DFT results

r²SCAN run on monoclinic Ba₂Pt₂GaSn₃ (#8) finished: average Bader volume of Ba = 28.2 Å3, average Bader volume of Pt = 26.7 Å3, average Bader volume of Ga = 20.7 Å3, average Bader volume of Sn = 27.4 Å3
r²SCAN run on Cu4Au3 (I4/mmm) finished: average Bader volume of Cu = 11.2 Å3, average Bader volume of Au = 18.1 Å3
r²SCAN run on Ba2LaRhO6 (Fm-3m) finished: average Bader volume of Ba = 23.9 Å3, average Bader volume of La = 17.0 Å3, average Bader volume of Rh = 9.9 Å3, average Bader volume of O = 13.7 Å3
r2SCAN+U run on orthorhombic Mg₁₄CoFeO₁₆ (#47) finished: average Bader volume of Mg = 4.5 Å3, average Bader volume of Co = 8.7 Å3, average Bader volume of Fe = 8.9 Å3, average Bader volume of O = 13.7 Å3
r2SCAN+rVV10 run on trigonal TlCaScCl₆ (#163) finished: average Bader volume of Tl = 32.5 Å3, average Bader volume of Ca = 13.1 Å3, average Bader volume of Sc = 9.7 Å3, average Bader volume of Cl = 34.1 Å3
r2SCAN+rVV10 run on orthorhombic ZnScInTe₃ (#62) finished: average Bader volume of Zn = 15.2 Å3, average Bader volume of Sc = 12.0 Å3, average Bader volume of In = 28.1 Å3, average Bader volume of Te = 39.0 Å3
r²SCAN run on orthorhombic Tl₃IrF₆ (#71) finished: average Bader volume of Tl = 31.0 Å3, average Bader volume of Ir = 14.1 Å3, average Bader volume of F = 14.8 Å3
r²SCAN run on Li3BiO3 (P-1) finished: average Bader volume of Li = 3.1 Å3, average Bader volume of Bi = 25.0 Å3, average Bader volume of O = 17.5 Å3
r2SCAN+U run on monoclinic Sr₂WMoO₆ (#14) finished: average Bader volume of Sr = 15.9 Å3, average Bader volume of W = 9.5 Å3, average Bader volume of Mo = 11.8 Å3, average Bader volume of O = 12.8 Å3
r²SCAN run on Sc6RhIn3 (P21/m) finished: average Bader volume of Sc = 13.6 Å3, average Bader volume of Rh = 32.8 Å3, average Bader volume of In = 33.8 Å3
r2SCAN+rVV10 run on triclinic C₉H₁₇CoN₆ (#2) finished: average Bader volume of Co = 7.8 Å3, average Bader volume of C = 8.6 Å3, average Bader volume of N = 16.4 Å3, average Bader volume of H = 5.8 Å3
r²SCAN run on NiCu2Au2 (C2/m) finished: average Bader volume of Ni = 11.3 Å3, average Bader volume of Cu = 11.2 Å3, average Bader volume of Au = 17.6 Å3
r²SCAN run on Zr2Au4Al3 (Cmce) finished: average Bader volume of Zr = 15.5 Å3, average Bader volume of Au = 26.9 Å3, average Bader volume of Al = 7.3 Å3
r²SCAN run on tetragonal Pd₉In₂Te (#123) finished: average Bader volume of Pd = 16.2 Å3, average Bader volume of In = 14.7 Å3, average Bader volume of Te = 18.6 Å3
r2SCAN+rVV10 run on monoclinic Hg(AsF₆)F (#14) finished: average Bader volume of Hg = 18.0 Å3, average Bader volume of As = 5.0 Å3, average Bader volume of F = 13.9 Å3
r²SCAN run on trigonal NiIr₂Ga₃ (#164) finished: average Bader volume of Ni = 11.6 Å3, average Bader volume of Ir = 18.6 Å3, average Bader volume of Ga = 10.5 Å3